Calculated properties

Within r2SCAN on r2SCAN+rVV10 geometries, an Al atom (in C4H10AlO; bonded to O and C, and to 3 N of the surface) of the adsorbed product of the step N-H* + AlMe2(OiPr) → N-AlMe(OiPr)* + CH4 on (0001) surface of β-Si3N4 with NH2 and NH coverages of 6.0 and 6.0 nm⁻² (surface coverage 0.67 nm⁻²) (remark: the product may have lower forms) is found to have an Al Bader charge (ground state) of 2.41 e, a Bader atomic charge q(Al) in the core-hole final state, hole charge counted of 2.63 e and an adsorbate's uptake of Bader electrons in response to core ionisation (overstates the charge transfer) of 0.43.
Within r2SCAN on r2SCAN+rVV10 geometries, a surface Al atom (bonded to 3 N, and to S of the adsorbate; level with the adsorbate-free surface's top heavy atom; Al-N 1.80 to 1.92 Å, Al-adsorbate S 2.54 Å) beside reacted EtSH (split into C2H5S (on Al) and H (on N)) on bare AlN(10-10) (coverage 1.08 per nm²) (remark: other products may be lower) is found to have an Al Bader charge (ground state) of 2.36 e and a Bader atomic charge q(Al) in the core-hole final state, hole charge counted of 2.44 e.
Cl on O's site next to Cl on O's site in alpha-Al2O3 in R-3c (charge +2, atom: Al with 4 O at 1.79 to 1.94 Å and 2 Cl at 2.27 to 2.29 Å, 2.3 Å from the defect) was studied in r2SCAN, where its net Bader charge on Al in the ground state equals 2.49 e and its Δq_Bader(Al) relative to the pristine bulk equals -0.02 e.
A surface Al atom (bonded to 6 Ru and 4 Al, and to C of the adsorbate; level with the adsorbate-free surface's top heavy atom) beside reacted ZnMe2 (split into CH3Zn (on Ru) and CH3 (on Al and Ru)) on clean RuAl(110) surface (surface coverage 1.00 nm⁻²) was studied in r2SCAN on r2SCAN+rVV10 geometries (remark: other products may be lower), where its Al Bader charge (ground state) equals 1.91 e and its Bader atomic charge q(Al) in the core-hole final state, hole charge counted equals 0.51 e.